{"formula": "reaction acac* → CH3CCHC(CH3)O* + O* on Al-terminated θ-CuAl2(001)", "case": "acac: acetylacetonate", "xc": "RPBE//rev-vdW-DF2", "remark": "the surface itself rearranges", "activation energy (Ea) relative to the adsorbed reactant state [eV]": 0.07}
{"formula": "CH3CH2OH(a) → CH3CHOH(a) + H(a) on the Mo(110) surface with a preadsorbed fluorine density of 10.7 atoms/nm²", "case": "surface cell area 1.12 nm²", "xc": "r2SCAN+rVV10//rev-vdW-DF2", "remark": "the same calculation in rev-vdW-DF2 missed its lab check on clean surfaces' barriers; the layer has a lower arrangement that the search missed; the barrier may be too high, as the path starts above the reactants' lowest state; the layer rearranges into a higher form than its reference, and a lower one may exist", "activation energy (Ea) relative to the adsorbed reactant state [eV]": 1.15, "coverage-induced shift of the transition-state energy from its clean-surface value, both relative to the gas phase [eV]": 0.23}
{"formula": "reaction Ta(N(CH3)2)3(NH2)* → Ta(N(CH3)2)2(NH2)* + N(CH3)2* on N-terminated ε-TaN(10-11)", "xc": "r2SCAN+rVV10//rev-vdW-DF2", "remark": "the same calculation in rev-vdW-DF2 missed its lab check", "activation energy (Ea) relative to the adsorbed reactant state [eV]": 0.70}
{"formula": "the reaction WF3* → WF2* + F* on W(110)", "xc": "r2SCAN+rVV10//rev-vdW-DF2", "remark": "the same calculation in rev-vdW-DF2 missed its lab check", "activation energy (Ea) relative to the adsorbed reactant state [eV]": 0.72}
{"formula": "cyclo[C(C)CCCCHCH]* → CC(C)CHCHCC* on Ru(10-15)", "xc": "optB88-vdW//rev-vdW-DF2", "remark": "the same calculation in rev-vdW-DF2 missed its lab check", "activation energy (Ea) relative to the adsorbed reactant state [eV]": 0.79}
{"formula": "CH3N(CH3)CH2CHN(CH3)CH3* → CH3N(CH3)CH2CHN(CH2)CH3* + H* on the Si-terminated NiSi2(111) surface", "xc": "optB88-vdW//rev-vdW-DF2", "remark": "the same calculation in rev-vdW-DF2 missed its lab check", "activation energy (Ea) relative to the adsorbed reactant state [eV]": 1.07}
{"formula": "SiH2OH* → SiH2* + OH* on Si-terminated tetragonal MoSi2(112)", "xc": "RPBE//rev-vdW-DF2", "activation energy (Ea) relative to the adsorbed reactant state [eV]": 0.08}
{"formula": "H loss from cyclo[C(C)CHCHCHCH]* to the surface, giving cyclo[C(C)CCHCHCH]* + H*, on Ir(211)", "xc": "RPBE//rev-vdW-DF2", "activation energy (Ea) relative to the adsorbed reactant state [eV]": 0.92}
{"formula": "step SiClN(C(CH3)(NCH(CH3)2))(CH(CH3)2)(ad) → MeC(NiPr)2(ad) + SiCl(ad) at the Ni-terminated (100) face of δ-phase Ni2Si (axis convention b < a < c)", "case": "iPr-amd: N,N'-diisopropylacetamidinate", "xc": "r2SCAN+rVV10//rev-vdW-DF2", "remark": "the same calculation in rev-vdW-DF2 missed its lab check", "activation energy (Ea) relative to the adsorbed reactant state [eV]": 0.85}
{"formula": "surface dissociation step CH(ad) → C(ad) + H(ad) on NiSi(111), Ni/Si termination", "xc": "optB88-vdW//rev-vdW-DF2", "remark": "the same calculation in rev-vdW-DF2 missed its lab check", "activation energy (Ea) relative to the adsorbed reactant state [eV]": 1.78}
{"formula": "*CH3CCHCCH → *CH2CCHCCH + *H on the Al/Ir-terminated IrAl(110) facet", "xc": "rev-vdW-DF2", "remark": "this method missed its lab check", "activation energy (Ea) relative to the adsorbed reactant state [eV]": 0.88}
{"formula": "elementary step CHCHC* → CHC* + CH* on Rh(111) at an I precoverage of 4.0 nm⁻²", "case": "surface cell area 1.01 nm²", "xc": "rev-vdW-DF2", "remark": "this method missed its lab check on clean surfaces' barriers", "activation energy (Ea) relative to the adsorbed reactant state [eV]": 1.22, "reverse barrier referenced to the products adsorbed separately [eV]": 0.91, "coverage-induced shift of the transition-state energy from its clean-surface value, both relative to the gas phase [eV]": 0.67}
{"formula": "the reaction iPr-amd* → CH3CH(CH2)NC(CH3)NCH(CH3)CH3* + H* on Co(0001)", "case": "iPr-amd: N,N'-diisopropylacetamidinate", "xc": "rev-vdW-DF2", "remark": "this method missed its lab check", "activation energy (Ea) relative to the adsorbed reactant state [eV]": 0.77}
{"formula": "*SiFI2 → *SiFI + *I on the Co/Si-terminated CoSi(100) facet", "xc": "RPBE//rev-vdW-DF2", "activation energy (Ea) relative to the adsorbed reactant state [eV]": 0.23}
{"formula": "the reaction AlCpCl2* → AlCl2* + (Cp)* on Al-terminated Al3Ta(110)", "xc": "optB88-vdW//rev-vdW-DF2", "remark": "the same calculation in rev-vdW-DF2 missed its lab check; the saddle has no imaginary mode on a rigid slab", "activation energy (Ea) relative to the adsorbed reactant state [eV]": 0.61, "transition-state level on the energy profile, with the gas-phase reactant as zero [eV]": -1.84}
{"formula": "surface reaction CH2C(O)CHNCHO_ads → OCHNCHCO_ads + CH2_ads over Cu(111)", "xc": "RPBE//rev-vdW-DF2", "activation energy (Ea) relative to the adsorbed reactant state [eV]": 1.38}
{"formula": "loss of one Cl atom from adsorbed SiBr3Cl to the surface, forming SiBr3* and Cl*, on Si-terminated TiSi2 (C54) (111)", "xc": "RPBE//rev-vdW-DF2", "remark": "the reactant is unbound in this method, so this means little", "activation energy (Ea) relative to the adsorbed reactant state [eV]": 0.81}
{"formula": "CHNH* → HCN* + H* on the Si-terminated Mo5Si3(110) surface", "xc": "RPBE//rev-vdW-DF2", "activation energy (Ea) relative to the adsorbed reactant state [eV]": 1.33}
{"formula": "the reaction Ti(NH2)Cl3* → Ti(NH2)Cl2* + Cl* on N/Ti-terminated TiN(100)", "xc": "rev-vdW-DF2", "remark": "this method missed its lab check", "activation energy (Ea) relative to the adsorbed reactant state [eV]": 1.16}
{"formula": "the reaction CH2OH* → HCHO* + H* on Sc/Si-terminated ScSi(010) (axes c < a < b)", "xc": "optB88-vdW//rev-vdW-DF2", "remark": "the same calculation in rev-vdW-DF2 missed its lab check", "activation energy (Ea) relative to the adsorbed reactant state [eV]": 0.72}
{"formula": "acac* → CH3C(O)CHC(CH2)O* + H* on the Pt(111) surface", "case": "acac: acetylacetonate", "xc": "r2SCAN+rVV10//rev-vdW-DF2", "remark": "the same calculation in rev-vdW-DF2 missed its lab check", "activation energy (Ea) relative to the adsorbed reactant state [eV]": 0.66}
{"formula": "*CH3C → *CH2C + *H on the Al/Ni-terminated NiAl(110) facet", "xc": "rev-vdW-DF2", "remark": "this method missed its lab check", "activation energy (Ea) relative to the adsorbed reactant state [eV]": 0.85}
{"formula": "reaction Ru(CH3C(O)CC(CH3)O)(acac)* → Ru(acac)* + CH3C(O)CC(CH3)O* on Al-terminated RuAl(100)", "case": "acac: acetylacetonate", "xc": "r2SCAN+rVV10//rev-vdW-DF2", "remark": "the same calculation in rev-vdW-DF2 missed its lab check; the barrier may be far too high, as the path may not begin at the reactant's lowest pose", "activation energy (Ea) relative to the adsorbed reactant state [eV]": 2.68}
{"formula": "ligand dissociation (Ti(CH3C(CH2)CH3)F3* → TiF3* + CH3C(CH2)CH3*) on the Al termination of γ-TiAl(110)", "xc": "optB88-vdW//rev-vdW-DF2", "remark": "the same calculation in rev-vdW-DF2 missed its lab check", "activation energy (Ea) relative to the adsorbed reactant state [eV]": 0.81}